{"compound": "diffusion of the N vacancy along the (0001) twin boundary in WC-type TaN", "method": "RPBE", "remark": "not checked against measurements", "migration barrier Em, [11-20] direction [eV]": 3.69, "migration barrier Em, [-1100] direction [eV]": 3.69, "lowest-direction migration energy relative to bulk [eV]": -0.08, "migration barrier in the easiest direction minus the bulk's, plus the segregation energy [eV]": -1.84}
{"compound": "La2Si2O7 in non-crystalline form", "system": "reaction Si-O + H2O → Si-OH + H-O of one molecule with one Si-O bond, for a representative 1.59 Å bond between the Si under attack (bound to 4 O) and the leaving-group O (bound to 1 Si and 2 La, at 95° and 119° to the bond)", "method": "rev-vdW-DF2 on r2SCAN+rVV10 geometries", "remark": "the same calculation in r2SCAN+rVV10 missed its lab check on reaction energies; a learned potential made the glass; other bonds change too; the search is unsure in glasses with a metal; the attacked bond doesn't fully break", "product-state energy with the free molecule plus empty glass as the zero of energy (negative = more stable) [eV]": 0.69}
{"compound": "an isolated pair of neutral B and V atoms", "system": "lowest electronic state found, spin-unrestricted", "method": "scalar-relativistic Hartree-Fock", "remark": "unlike r2SCAN's", "2M_S at R = 0.35 Å": 2, "2M_S at R = 0.4 Å": 2, "2M_S at R = 0.45 Å": 2, "2M_S at R = 0.5 Å": 2, "2M_S at R = 0.6 Å": 2, "2M_S at R = 0.7 Å": 2}
{"compound": "cubic ruthenium monoaluminide (RuAl)", "space_group": "Pm-3m", "system": "stretched along [221], otherwise unconstrained", "method": "DFT (r2SCAN)", "remark": "run without spin, though a magnetic state lies lower at the highest stress", "lateral strain normal to both the tensile axis and [1-10] at 1% elongation [%]": -0.3, "lateral strain normal to both the tensile axis and [1-10] at 2.5% elongation [%]": -0.8, "lateral strain normal to both the tensile axis and [1-10] at 5% elongation [%]": -1.6, "lateral strain normal to both the tensile axis and [1-10] at 7.5% elongation [%]": -2.3, "lateral strain normal to both the tensile axis and [1-10] at 10% elongation [%]": -2.9, "lateral strain normal to both the tensile axis and [1-10] at 12.5% elongation [%]": -3.5}
{"compound": "CCHCCCH(C)O* dissociation into CCHCC* and CCHO* on Ru(10-15)", "method": "harmonic transition-state theory on optB88-vdW//rev-vdW-DF2", "remark": "the same calculation in rev-vdW-DF2 missed its lab check on barriers", "log₁₀ of the forward rate constant kf (s⁻¹) at 200 °C": 8.4, "log₁₀ of the forward rate constant kf (s⁻¹) at 300 °C": 9.3, "log₁₀ of the forward rate constant kf (s⁻¹) at 400 °C": 10.0, "log10 kb (s⁻¹ per site, unit coverages) at 300 °C": -1.7}
{"compound": "tetragonal copper dialuminide (CuAl2)", "space_group": "I4/mcm", "system": "Cl bound to the Al vacancy, 4 Al and 2 Cu around the Cl atom, energy to form the vacancy counted, Cl2 gas as the Cl source, removed Al placed in a pure Al reservoir", "method": "RPBE on rescaled r2SCAN geometries", "remark": "not checked against measurements", "solution energy without ZPE correction [eV]": 1.23, "solution energy including r2SCAN zero-point energy [eV]": 1.25}
{"compound": "NH2/NH-terminated β-Si3N4(0001) with 6.0 NH2 nm⁻² and 6.0 NH nm⁻²", "system": "Al atom (in C2H6Al; bonded to 2 C, and to 3 N of the surface) of the adsorbed product of the step N-H* + AlMe3 → N-AlMe2* + CH4, θ = 0.67 nm⁻²", "method": "HSE06 ΔSCF on r2SCAN+rVV10 geometries", "remark": "not checked against measurements; the product may have lower forms", "core-level shift (CLS) of Al 2p3/2 relative to aluminum coordinated to 3 C in the free AlMe3 molecule [eV]": -2.68}
{"compound": "gas-phase dissociative ionization e⁻ + iPrOH → (CH3)2COH + H⁺ + 2 e⁻", "system": "parent molecule: isopropanol", "method": "r2SCAN-D4//ωB97X-D3(BJ)", "0 K thermochemical limit for the reaction [eV]": 17.30}